Simulation summary

- Ti8ON4 (P-4m2): r²SCAN resistivity times mean free path along worst axis 18.2 ×10⁻¹⁶ Ω m²
- CuLa2BaS4 (Cmcm): r²SCAN+rVV10 resistivity times mean free path along worst axis 130 ×10⁻¹⁶ Ω m²
- LiSr4Ag3 (Pmm2): r²SCAN resistivity times mean free path along worst axis 32.7 ×10⁻¹⁶ Ω m²
- Sc4SbAsTe2 (P2/m): r²SCAN resistivity times mean free path along worst axis 27.7 ×10⁻¹⁶ Ω m²
- PtIrZr2 (Amm2): r²SCAN resistivity times mean free path along worst axis 15.4 ×10⁻¹⁶ Ω m²
- ScLaTe2 (R-3m): r²SCAN+rVV10 resistivity times mean free path along worst axis 15.5 ×10⁻¹⁶ Ω m²
- TiNb2Ga4 (I4/mmm): r²SCAN resistivity times mean free path along worst axis 43.8 ×10⁻¹⁶ Ω m²
- Sc5YP6 (C2/m): r²SCAN resistivity times mean free path along worst axis 56.2 ×10⁻¹⁶ Ω m²
- GaPdSr2N (P21/m): r²SCAN resistivity times mean free path along worst axis 69.8 ×10⁻¹⁶ Ω m²
- AuAg5Te6 (P-1): r²SCAN+rVV10 resistivity times mean free path along worst axis 64.2 ×10⁻¹⁶ Ω m²
- Sn2AlNi9 (P4/mmm): r²SCAN resistivity times mean free path along worst axis 52.8 ×10⁻¹⁶ Ω m²
- V3W13 (Amm2): r²SCAN resistivity times mean free path along worst axis 11.6 ×10⁻¹⁶ Ω m²
- TiPt8Cu2 (C2/m): r²SCAN resistivity times mean free path along worst axis 20.6 ×10⁻¹⁶ Ω m²
- TiMn2Tl2Te6 (C2/m): r²SCAN+rVV10 resistivity times mean free path along worst axis 54.1 ×10⁻¹⁶ Ω m², spin polarisation of current 74 %
- Pd4VHf2As4 (Pm): r²SCAN resistivity times mean free path along worst axis 95.5 ×10⁻¹⁶ Ω m², spin polarisation of current 5 %
- Ca2Rh (C2/m): r²SCAN resistivity times mean free path along worst axis 37.1 ×10⁻¹⁶ Ω m²
- Pt9Si2Sb (P4/mmm): r²SCAN resistivity times mean free path along worst axis 33.6 ×10⁻¹⁶ Ω m²
- AlTaPd2 (P4/mmm): r²SCAN resistivity times mean free path along worst axis 11.5 ×10⁻¹⁶ Ω m²
- AlPd2Ca (Pmmn): r²SCAN resistivity times mean free path along worst axis 43.2 ×10⁻¹⁶ Ω m²
- NbHfN (P4/nmm): r²SCAN resistivity times mean free path along worst axis 12.8 ×10⁻¹⁶ Ω m²
- IrNi3Mg2 (R-3m): r²SCAN resistivity times mean free path along worst axis 12.4 ×10⁻¹⁶ Ω m², spin polarisation of current 6 %
- NbTiZr2N (P4/mmm): r²SCAN resistivity times mean free path along worst axis 13.0 ×10⁻¹⁶ Ω m²
- Bi8Au3Ni (R-3): r²SCAN+rVV10 resistivity times mean free path along worst axis 15.5 ×10⁻¹⁶ Ω m²
- Re4NdSi2 (Pnnm): r²SCAN resistivity times mean free path along worst axis 89.0 ×10⁻¹⁶ Ω m²